vdW-DF3-opt1 run on trigonal ordered Zr0.75Ti0.25As (space group P3m1, no. 156) finished: electronic density of states near the Fermi level (within about 0.2 eV) = 0.353 states/eV per atom
GGA-PBEsol run on tetragonal Ag8Ni (space group I4/mmm, no. 139), biaxially strained by -1.5% in the (001) plane finished: calculated electronic band gap = 0.00 eV